| Compound | Space group | System | Functional | Remark | Result | observed |
|---|---|---|---|---|---|---|
| anatase-type ZrO2 | I41/amd | (110) surface, 4.2 Å film | DFT-PBE | doubtful: it includes the strain energy of another functional's geometry | surface energy γ 1.66 J m-2 | ZrO2 (monoclinic, P21/c): mean surface energy 3.4 J/m² (surface enthalpy, anhydrous surface, averaged over facets, calorimetry on nanoparticles) |
| LuScSi2O7 | C2 | Al substituting for Si, 1 in 8 | DFT-PBEsol | - | total spin moment m_s of the cell 0.995 Bohr magnetons; maximum local spin moment 0.305 Bohr magnetons | - |
| hexagonal close-packed Ir | - | neutral interstitial Ir, 36-atom cell, chemical potentials of the pure elements | DFT-PBEsol | - | formation enthalpy 10.19 eV | - |
| GeSc2SeTe3 | Imm2, no. 44 | - | DFT-PBEsol | - | cell volume per atom 26.6 Å³ per atom | - |
| BaSr2Ti3O9 | P-3m1, no. 164 | - | TPSS | - | computed energy gap 1.96 eV | - |
| WMo2 | - | film, in (010) orientation,, t_film ≈ 9 Å, surface ∥ parent {110}_cubic, outermost Mo → Ru | vdW-DF | - | computed energy gap 0.00 eV | - |
| LiGaO2 | P41212 | - | DFT-PBEsol | - | lattice parameter a 5.300 Å; cell length c 6.386 Å; density 4.023 g/cc; average distance from each atom to its closest neighbor 1.863 Å; minimum interatomic distance 1.839 Å | LiGaO2 (orthorhombic, Pna21): density 4.17 g/cm³ (single crystal) |
| WMoS4 | P-6m2, no. 187 | Sb substitutional on Mo, biaxial ε_∥ = +2.25% on (0001), 25% Sb | PBE+D3(BJ) | doubtful | total spin moment m_s of the cell 0.231 Bohr magnetons; maximum local spin moment 0.039 Bohr magnetons | - |